formula  symmetry  case  theory  result
YCoSi  P4/nmm  -  DFT-r2SCAN  bulk modulus 96 GPa
Hg3BeTe4  P-43m  -  r²SCAN+rVV10  mass per unit volume 7.44 g/cc; energy relative to the most stable decomposition products 28 meV atom⁻¹; atomization energy per atom 2.21 eV atom⁻¹
LiAg5Cd4  P-1  (001) surface  the study of adsorption in HSE06 (starting from r²SCAN's structures)  CO adsorption energy (HSE06) -0.15 eV
Mn7Sb10O18Br8  P-1  -  r²SCAN+U+rVV10  E_exf 18.1 meV/Å^2
triclinic Hg4 Mg4 N1 P15 Si8  P1, #1  -  r²SCANh  atomic volume 20.2 Å3/atom
orthorhombic B4 Nb3  Immm, #71  -  DFT-r2SCAN  bulk modulus 284 GPa
trigonal Bi2 Pd1 Pt1 (10-11) surface  P-3m1, #164  -  DFT-r2SCAN  surface energy σ 0.64 J m-2
Rb2SeCl4  P4/mmm  (101) surface  DFT-r2SCAN  surface energy σ 0.17 J m-2
orthorhombic Mn1 Na1 O4 V1  Pnma, #62  -  r²SCAN+U  formation energy -2.33 eV atom⁻¹
tetragonal Ga4 In1 Rh5  P4/mmm, #123  -  DFT-r2SCAN  average vacancy-set energy 0.50 eV
rhombohedral Al4 As4 Cd1 S1  R3m, #160  -  HSE06 with spin-orbit coupling where it matters, at 300 K  HSE06 density-of-states hole mass mdh 0.68 m_0
rhombohedral Al1 As1 Ga1 P1 (11-26) surface  R3m, #160  -  DFT-r2SCAN  surface energy σ 1.07 J m-2